Calculated properties

polar orthorhombic (Pca21) Hf0.5Zr0.5O2 with Al on 6.25% of the cation sites and compensating vacancies on 1.56% of the O sites, film orientation (001), biaxial strain -3%, alloy model: one Hf15Zr15Al2O63 SQS, domain state: single, tensor axes: 1 = long axis, 3 = P direction from the fluorite reference / r²SCAN+rVV10 / clamped-ion piezoelectric stress constant e33 0.63 C/m² / internal-strain term of e33 -0.84 C/m² / clamped-ion C33 479 GPa
AlMe2Cl adsorbed on AlN(10-10), with one F on each top Al and one H on each top N, not dissociated, surface concentration 1.08E14 cm-2 / r²SCAN+rVV10 / shortest bond from adsorbate Al to surface F 1.94 Å / shortest N-H···Cl hydrogen bond length, from surface H to acceptor Cl 2.46 Å / maximum change in Al–Cl bond length upon adsorption 0.073 Å / maximum change in Al–C bond length upon adsorption 0.015 Å
monoclinic HfO2 (P21/c), Ti on Hf's site next to interstitial O, charge +2, C1 symmetry, local vibrational mode: the only one / r2SCAN (remark: may lie within the host's longitudinal optical band) / mode kinetic energy fraction on the defect O 0.48 / fraction of the mode's kinetic energy on one O atom 1.46 Å from the defect O atom 0.29 / fraction of the mode's kinetic energy on one O atom 1.48 Å from the defect O atom 0.19
Hf on Ga's site near the interface of amorphous HfO2 on amorphous InGaZnO4, 2.9 Å into the amorphous InGaZnO4 from interface 1 / HISS (remark: one site in one model; shallow levels aren't counted) / stable charge state q for any EF in the a-InGaZnO4 gap 1 e
gaseous SnH2(SMe), name: dihydrido(methanethiolato)tin / ωB97M-V//ωB97X-D3(BJ) (remark: not checked against measurements) / EA_ad 2.25 eV
gaseous AlCl(OiPr), name: chloro(isopropoxo)aluminium / r²SCAN-D4//ωB97X-D3(BJ) (remark: not checked against measurements) / vertical IP 8.47 eV / adiabatic IE with rearrangement upon ionization 7.11 eV / electron affinity (vertical) 1.20 eV / EA_ad 1.77 eV / VDE (anion) 2.27 eV
amorphous InZnO_x (In/Zn = 5/1), O atom (bonded to 4 In at 2.15 to 2.34 Å), quenched structure 2, no defects / r2SCAN (remark: such values missed their lab check; a learned potential made the glass) / ¹⁷O quadrupole coupling C_Q (eQV_zz/h) 3.28 MHz / electric-field-gradient (EFG) asymmetry η 0.35
gaseous Co(NMe2)2, name: bis(dimethylamido)cobalt / ωB97M-V//ωB97X-D3(BJ) (remark: not checked against measurements; spin-contaminated) / vertical IP 7.00 eV